Compound; System; Method; Remark; Zn 2p3/2 binding energy shift relative to the substrate peak [eV]
pristine wurtzite ZnO(10-10); "surface Zn atom (bonded to 3 O, and to F of the adsorbate; 1.0 Å below the adsorbate-free surface's top heavy atom; Zn-O 1.92 to 1.97 Å, Zn-adsorbate F 1.97 Å) beside the adsorbed product of the step WF5* → WF4* + F* (earlier: WF6 dissociates at its bond to F), coverage 0.75 per nm²"; PBEsol ΔSCF on r2SCAN+rVV10 geometries; "its lab check passed, but had no case like this; the product may have lower forms"; 0.75